a collision-limit estimate on PBE0-D3(BJ) gives the gas-phase reaction InH2(NEt2) → InH2 + NEt2 (remark: not checked against measurements) a log10 of an upper bound on the high-pressure rate constant in s⁻¹ (200 °C) of -8.8, a log10 of an upper bound on the high-pressure rate constant in s⁻¹ (300 °C) of -4.1 and a log10 of an upper bound on the high-pressure rate constant in s⁻¹ (400 °C) of -0.8. a collision-limit estimate on ωB97M-V//PBE0-D3(BJ) gives the gas-phase reaction ZnH(OEt) → Zn(OEt) + H (remark: not checked against measurements) a log10 of an upper bound on the high-pressure rate constant in s⁻¹ (200 °C) of -21.3, a log10 of an upper bound on the high-pressure rate constant in s⁻¹ (300 °C) of -14.7 and a log10 of an upper bound on the high-pressure rate constant in s⁻¹ (400 °C) of -10.0.